Calculated properties

PtNi4CuAl4 in Amm2, (010) surface, 7.6 Å film by PBEsol -> computed band gap Eg 0.00 eV
monoclinic Sr2Li2CuAgO4 in C2 by GW (G0W0@r2SCAN) -> computed band gap Eg 3.00 eV